Q: What does PET-OMAD-S (machine-learned potential) give for a neutral Ge vacancy (site 3 of 3) in Ge3Si (space group P21/m) (32-atom cell, Ge-rich)?
A: The defect formation energy is 2.20 eV.

Q: What does r2SCAN+D4 give for an isolated sheet of In2Ga6Se7S (space group Cm, monoclinic) (number of layers: 2)?
A: The cleavage energy is 0.24 J/m2.

Task: estimate the hybrid DFT (HSE06) result for a (11-20)-oriented surface of Ga3BN3P (space group P3m1, trigonal) (thickness t = 6.4 Å).
Answer: calculated smallest direct gap 2.122 eV

Task: estimate the GAM result for Se substituting for N (next to 2 Nb and 4 Zr) in Zr2TiNb2N5 (space group I4mm) (1 in 25).
Answer: density of states within about 0.4 eV of the Fermi level 0.424 states/eV per atom

Q: What does hybrid DFT (HSE06) give for a neutral V_Ta center in Ta2Mn (space group I4/mmm, tetragonal) (supercell of 27 atoms, under tantalum-rich conditions) (remark: doubtful: it includes the strain energy of another functional's geometry)?
A: The defect formation energy is 5.19 eV.

Task: estimate the hybrid DFT (HSE06) result for Hf2NbPd9 (space group P4/mmm, tetragonal).
Answer: density of states within about 0.4 eV of the Fermi level 0.554 states/eV per atom

Q: What does DFT (r2SCAN) give for a (11-20)-oriented surface of La2AgSi3 (space group P-6m2, hexagonal) (thickness t = 6.3 Å)?
A: The surface energy is 1.10 J/m2.

Q: What does vdW-DF-C09 give for NiAs-type SnCu (space group P63/mmc)?
A: The density of states within about 0.4 eV of the Fermi level is 0.333 states/eV per atom.

Task: estimate the DFT (r2SCAN) result for a (10-10)-oriented surface of WCoGe (space group P-62m, hexagonal) (thickness t = 20.7 Å).
Answer: work function 4.42 eV

Task: estimate the AM05 result for a neutral Ag-on-Cu antisite (site 3 of 3) in AgCu7 (space group Cmmm) (32-atom cell).
Answer: density of states within about 0.4 eV of the Fermi level 0.290 states/eV per atom

Task: estimate the HISS result for a (001)-oriented surface of KScTi2O6 (space group C2/c, monoclinic) (thickness t = 5.9 Å).
Answer: electron affinity 1.35 eV

Task: estimate the DFT-PBEsol result for a Cl_C center (4-fold site) in Al8C3N4 (space group R-3m, rhombohedral) (1 out of 12).
Answer: density of states within about 0.4 eV of the Fermi level 0.101 states/eV per atom

Task: estimate the hybrid DFT (HSE06) result for Ca2Ti2S5O (space group Fmm2, orthorhombic).
Answer: volume 18.5 Å³/atom

Q: What does DFT (r2SCAN) give for a (11-20)-oriented surface of Ti4AlC2S (space group P-6m2, hexagonal) (thickness t = 4.7 Å)?
A: The mean distance to the nearest neighbour is 2.173 Å, the distance between the film's outermost nuclei is 3.994 Å and the shortest distance between two atoms is 2.006 Å.

Task: estimate the HSEsol result for Gd substituting for La in LaTiGe3 (space group P63/mmc) (1 in 6).
Answer: density of states within about 0.4 eV of the Fermi level 0.217 states/eV per atom, spin polarisation near the Fermi level -0.14 %, net spin moment of the cell 7.013 μB and largest spin moment on one atom 7.104 μB

Task: estimate the optPBE-vdW result for a Se_Te center in Pt2AuTe3 (space group P-3m1, trigonal) (1 out of 18).
Answer: density of states within about 0.4 eV of the Fermi level 0.403 states/eV per atom

Q: What does hybrid DFT (HSE06) give for a Sb_N center in beta-TaNO (1 out of 16)?
A: The substitution energy is 9.66 eV.

Q: What does SCAN0 give for barium yttrium oxide (space group Fd-3m, cubic)?
A: The calculated band gap is 5.80 eV.

Task: estimate the DFT (r2SCAN) result for a (100)-oriented surface of ThZn4 (space group I4/mmm, tetragonal) (thickness t = 4.2 Å).
Answer: work function 4.19 eV

Q: What does DFT-PBEsol give for a neutral Sn_i center in ordered Sn0.5Ge0.4375Si0.0625 (space group P3m1, trigonal) (supercell size: 48 atoms, reference: pure elements)?
A: The defect formation energy is 1.11 eV.

Task: estimate the DFT-PBEsol result for Mg3Zn5S3O2SeTe2 (space group Pmm2, orthorhombic).
Answer: density of states within about 0.4 eV of the Fermi level 0.082 states/eV per atom

Task: estimate the MACE-MPA-0 (machine-learned potential) result for a neutral V_Cu center (site 1 of 2) in YPd6Cu6 (space group C2/m, monoclinic) (supercell size: 26 atoms, reference: pure elements).
Answer: defect formation energy 1.23 eV

Q: What does DFT-PBEsol give for a (001) surface slab of Pd4Ni (parent-cubic {100} orientation, thickness of about 9 Å, with replacement of the outermost palladium by gold)?
A: The mean distance to the nearest neighbour is 2.624 Å, the height between the outermost atoms is 7.615 Å and the distance from a replaced site to the nearest atom of the rest of the film is 2.854 Å.

Task: estimate the DFT (r2SCAN) result for LaYSc2O6 (space group Pmn21).
Answer: volume 12.8 Å³/atom

Q: What does DFT (r2SCAN) give for a (110)-oriented surface of FePt5Zn4 (space group P4/mmm, tetragonal) (thickness t = 4.0 Å)?
A: The surface energy is 1.85 J/m2.

Q: What does hybrid DFT (HSE06) give for Ir2Al3 (space group P-3m1, trigonal)?
A: The density of states within about 0.4 eV of the Fermi level is 0.416 states/eV per atom.

Q: What does DFT-PBEsol give for a Cl_O center (next to 1 Sc and 2 V) in Sc2V3O8 (space group C2/m, monoclinic) (1 out of 16) (remark: doubtful: the cell isn't fully relaxed)?
A: The density of states within about 0.4 eV of the Fermi level is 0.498 states/eV per atom, the spin polarisation near the Fermi level is 58.88 %, the net spin moment of the cell is 10.23 μB and the largest spin moment on one atom is 1.407 μB.

Q: What does DFT (r2SCAN) give for HfNb5C4 (space group P-1)?
A: The lattice constant a is 3.157 Å, the lattice constant b is 6.337 Å and the lattice constant c is 7.073 Å.

Task: estimate the PET-OMAD-S+D3(BJ) (machine-learned potential) result for an In_Cd center (site 3 of 3) in ordered Cd0.5Hg0.5Te (space group P3m1, trigonal) (1 out of 9).
Answer: substitution energy 0.23 eV

Q: What does DFT (r2SCAN) give for a vanadium-for-Nb substitution in A15 niobium-germanium (space group Pm-3n, cubic) (1 out of 24)?
A: The lattice constant a is 5.132 Å, the mean distance from the doped site to its 14 nearest neighbours is 2.953 Å and the change in volume per atom is -0.829 %.

Task: estimate the PBE0-1/3 result for Y3BiO6 (space group R-3).
Answer: calculated widest gap near the Fermi level 5.134 eV and calculated gap between filled and empty levels 5.134 eV

Task: estimate the r2SCAN+rVV10 result for a P_O center (site 2 of 3) in Sr2Sn3O8 (space group C2/m, monoclinic) (1 out of 16).
Answer: net spin moment of the cell 1 μB and largest spin moment on one atom 0.543 μB